Simulation summary

Crystal; Space group; Functional; Remark; Result
YTa2Ru2; I4/mmm, tetragonal; DFT (r2SCAN); -; "interband ε2 at 3 eV 18; interband ε2 at 5 eV 12"
Ca2Pt2In3; C2/m; DFT (r2SCAN); -; "reflectance at 450 nm 50 %; reflectance at 550 nm 55 %; reflectance at 633 nm 59 %; reflectance at 650 nm 60 %"
Zr4SiTe5; C2/m, monoclinic; r²SCAN+rVV10; metallic, and in good metals electrons carry most of the heat; "bulk-to-shear modulus ratio 1.51; P-wave velocity VP 4.12 km/s; shear wave velocity 2.44 km/s; vm 2.71 km/s; θ_Debye 268 K; κL,min 0.55 W/mK"
Ni7Cu4Zn; P-1; DFT (r2SCAN); -; net spin moment 0.3 μ_B/atom
Ca2TeSe; R-3m, rhombohedral; r²SCAN+rVV10; -; "electron effective mass in the ab plane 0.38 m_e; conduction-band effective mass along c 0.39 m_e"
HfTi2NiRh2Al3; Amm2, orthorhombic; DFT (r2SCAN); -; bulk elastic modulus 166 GPa
Sr2Rh4SbAs3; P-4m2; DFT (r2SCAN); -; "mean atoms-in-molecules (AIM) basin volume for Sr 17.6 Å^3; mean atoms-in-molecules (AIM) basin volume for Rh 20.1 Å^3; mean atoms-in-molecules (AIM) basin volume for Sb 21.0 Å^3; mean atoms-in-molecules (AIM) basin volume for As 19.7 Å^3"
AuIn3O6; P-1, triclinic; hybrid DFT (HSE06); -; "computed minimum direct energy gap 2.94 eV; bandgap calculated with spin–orbit coupling (SOC) 2.57 eV; computed spin-orbit-corrected direct band-gap energy 2.93 eV"
Mg2PdAgAu4; P4/mmm, tetragonal; DFT (r2SCAN); -; absorptive part ε2 of the interband dielectric function averaged from 800 to 2500 nm 20
YScGa3; Cmcm, orthorhombic; DFT (r2SCAN); -; bulk elastic modulus 82 GPa
La2Pd3AuAl4; P-4m2, tetragonal; DFT (r2SCAN); -; "lanthanum electric field gradient (Vzz) 5.52 ×10²¹ V/m²; asymmetry parameter η of the La EFG tensor 0.24; unsigned quadrupole coupling constant (QCC) of La 27.5 MHz; maximum lanthanum nuclear quadrupole resonance (NQR) frequency 5.86 MHz"
Sc2OSe2; C2/m, monoclinic; DFT (r2SCAN); -; "mean atoms-in-molecules (AIM) basin volume for Sc 10.2 Å^3; mean atoms-in-molecules (AIM) basin volume for O 15.5 Å^3; mean atoms-in-molecules (AIM) basin volume for Se 32.7 Å^3"
SrCaAl4; F-43m, cubic; DFT (r2SCAN); -; "C11 110 GPa; C12 28.7 GPa; C44 42.7 GPa"
Li; Fm-3m; DFT (r2SCAN); -; ΔEf 0.0 eV atom⁻¹
Ta6RuGa; Pm-3, cubic; DFT (r2SCAN); -; "occupation n_5d per Ta atom 4.0; DOS-weighted average of E − EF over occupied Ta 5d states -2.30 eV; occupation n_4d per Ru atom 7.2; DOS-weighted average of E − EF over occupied Ru 4d states -2.81 eV; occupation n_4s per Ga atom 1.1; DOS-weighted average of E − EF over occupied Ga 4s states -7.61 eV"
YNiCu; P-6m2, hexagonal; DFT (r2SCAN); metallic, and in good metals electrons carry most of the heat; "bulk-to-shear modulus ratio 4.66; P-wave velocity VP 4.38 km/s; shear wave velocity 1.79 km/s; vm 2.02 km/s; θ_Debye 232 K; κL,min 0.65 W/mK"
NdOsO4; Pna21, orthorhombic; DFT (r2SCAN); -; "average partial charge on neodymium by Bader partitioning 2.27 e; average partial charge on osmium by Bader partitioning 2.37 e; average partial charge on oxygen by Bader partitioning -1.16 e"
Ba3In2Se6; C2/c, monoclinic; r²SCAN+rVV10; -; normalized first moment of the occupied Se 4p projected density of states about the VBM -1.46 eV
Rb2KPuCl6; P21/c, monoclinic; r²SCAN+U; -; "mean atoms-in-molecules (AIM) basin volume for Rb 29.8 Å^3; mean atoms-in-molecules (AIM) basin volume for K 21.2 Å^3; mean atoms-in-molecules (AIM) basin volume for Pu 20.4 Å^3; mean atoms-in-molecules (AIM) basin volume for Cl 38.0 Å^3"
TiNiAl; P-62m, hexagonal; DFT (r2SCAN); -; "L* (CIELAB colour) 81; color coordinate a* -1; b* coordinate in CIELAB colour space 4; C* value in CIELAB color space 4"
Nb2Zn; P42/mnm; DFT (r2SCAN); -; "distance between nearest niobium atoms 2.58 Å; distance between nearest zinc atoms 2.58 Å"
LaSb3Se6; P21/m, monoclinic; r²SCAN+rVV10; -; energy offset between the first and second valence bands 0.04 eV
LaNiIrGe2; I-4m2, tetragonal; DFT (r2SCAN); -; "real relative permittivity (n² − k²) at 633 nm 5.7; imaginary part of the dielectric function at 633 nm 15"
YScAu4Al2; R-3m, rhombohedral; DFT (r2SCAN); -; "modulus of rigidity (G) 28.9 GPa; elastic modulus (E) 79.5 GPa; Poisson's ratio (μ) 0.38; D_calc 10.8 g cm⁻³; K 98.0 GPa; universal elastic anisotropy (AU) 2.3"
CaWSbO6; C2/c, monoclinic; r²SCAN+U; -; "C44 40.2 GPa; C55 43.1 GPa; C66 70.0 GPa; C15 -16.2 GPa; C25 12.0 GPa; C35 1.7 GPa"
KAlP2O7; P21/c; DFT (r2SCAN); -; "bulk-to-shear modulus ratio 1.36; P-wave velocity VP 6.89 km/s; shear wave velocity 4.20 km/s; vm 4.64 km/s; θ_Debye 596 K; κL,min 1.6 W/mK"
Ti6Fe5Co; Cmmm; DFT (r2SCAN); -; V/N 13 Å^3/atom
FrNd(SO4)2; P-3, trigonal; DFT (r2SCAN); 4f levels left out; "computed minimum direct energy gap 6.00 eV; bandgap calculated with spin–orbit coupling (SOC) 5.94 eV; computed spin-orbit-corrected direct band-gap energy 5.94 eV"
K4NaPa3S8; R-3m, rhombohedral; r²SCAN+rVV10; -; V/N 26 Å^3/atom
Ba2NiH4; C2/c, monoclinic; DFT (r2SCAN); -; "average partial charge on barium by Bader partitioning 1.33 e; average partial charge on nickel by Bader partitioning -0.26 e; average partial charge on hydrogen by Bader partitioning -0.60 e"
TbPd2Ge; Pnma, orthorhombic; DFT (r2SCAN); metallic, and in good metals electrons carry most of the heat; "bulk-to-shear modulus ratio 2.84; P-wave velocity VP 4.31 km/s; shear wave velocity 2.11 km/s; vm 2.37 km/s; θ_Debye 268 K; κL,min 0.69 W/mK"
Hf6NbIn5; Cmmm; DFT (r2SCAN); -; "σ_abs/V for a small spherical nanoparticle in water at λ = 400–700 nm 13 μm²/μm³; σ_abs/V for a small spherical nanoparticle in water at λ = 700–1350 nm 5.2 μm²/μm³"